Calculated properties

silicon, interstitial nitrogen atom (N_i), charge +1, C2v symmetry, local vibrational mode: the highest of 2, mainly a stretch of Si-N / r2SCAN meta-GGA / harmonic frequency ω 881 cm⁻¹ / harmonic vibrational frequency (64-site supercell, single k-point) 881 cm⁻¹ / harmonic vibrational frequency with the defect's ¹⁴N replaced by ¹⁵N 860 cm⁻¹ / harmonic LVM frequency ω with one ³⁰Si instead of ²⁸Si at a distance of 1.70 Å from the defect N atom 872 cm⁻¹
cobalt monosilicide (space group #198), interstitial carbon diffusion / r2SCAN + harmonic transition-state theory (remark: not checked against measurements; most of the impurity would be trapped at vacancies, so a measured diffusivity would be lower) / common logarithm of the diffusion constant in m² s⁻¹ at 100 °C -14.9 / common logarithm of the diffusion constant in m² s⁻¹ at 400 °C -11.2 / common logarithm of the diffusion constant in m² s⁻¹ at 800 °C -9.5 / diffusion E_a (local Arrhenius slope, 400 °C) 0.61 eV / log₁₀ of the diffusivity prefactor in m²/s at 400 °C -6.6
gaseous Mo(iPrCp)H, name: hydrido(isopropylcyclopentadienyl)molybdenum / ωB97M-V//ωB97X-D3(BJ) (remark: a ground state's spin is unsure) / contribution of molybdenum 4d atomic orbitals to the molecular orbital that loses an electron on vertical ionization 81 % / contribution of carbon 2p atomic orbitals to the molecular orbital that loses an electron on vertical ionization 17 % / r_rms (ionized orbital, vertical ionization) 1.5 Å
CsCl-type OsAl(110) under a thin melt-quenched TiN layer, layer of 43 atoms per nm², mean of 2 samples, 102 Å² surface cell / LAK + Boltzmann transport (remark: the same calculation in r2SCAN missed its lab check on pure metals; a learned potential made the layer; the bare face reconstructs in this cell; so thin a layer can crystallize, which makes the result depend on the cell) / fraction of drift momentum lost in surface scattering, 1 - p (0 if specular) 0.610 / thickness-normalized surface resistivity contribution, Δρ·t per surface, thick film, current-direction average 6.75 μΩ cm nm / thickness-normalised excess resistivity Δρ·d for one surface of a thick film, current in the [001] direction 2.98 μΩ cm nm / thickness-normalised excess resistivity Δρ·d for one surface of a thick film, current in the [1-10] direction 10.53 μΩ cm nm